DFT results

According to r²SCAN+rVV10, a free-standing (010) film of 5 cation layers cut from monoclinic (P21/c) ZrO2 (bare) (remark: not checked against measurements) has a specific surface energy (mean of both faces) of 1.61 J m-2, an excess energy over the monoclinic bulk crystal (space group P21/c) of 539.0 meV per cation and a magnitude of the vacuum-level offset between the two faces of 0.00 eV.